When an O atom (bonded to 3 In and 1 Zn; 3.52 Å from the defect) at interstitial H (charge -1; as a hydroxyl; nearest metals Zn at 2.6 Å, Zn at 2.7 Å, In at 2.7 Å, Ga at 3.1 Å and Ga at 3.3 Å) in InGaZnO4 with an amorphous structure is calculated with LAK on r2SCAN geometries (remark: such values missed their lab check; a learned potential made the glass; metals trap two of the electrons, and in HSE06 such forms are almost never as stable as charge +1; includes a lasting rearrangement of the glass), the quadrupole coupling C_Q of ¹⁷O is 1.84 MHz. When an O atom (of a hydroxyl; neighbours Zn at 1.99 Å (which has 4 O), Zn at 2.04 Å (3 O), In at 2.40 Å (6 O); H at 0.995 Å; 1.0 Å from the defect) at interstitial H (charge -1; as a hydroxyl; nearest metals Zn at 2.4 Å, Zn at 2.4 Å, Zn at 2.5 Å, In at 2.8 Å and In at 2.9 Å) in amorphous In-Ga-Zn oxide (In:Ga:Zn = 3:1:2) is calculated with r²SCAN (remark: such values missed their lab check; a learned potential made the glass; metals trap two of the electrons, and in HSE06 such forms are almost never as stable as charge +1), the quadrupole coupling C_Q of ¹⁷O is -4.24 MHz and the field-gradient asymmetry η is 0.32.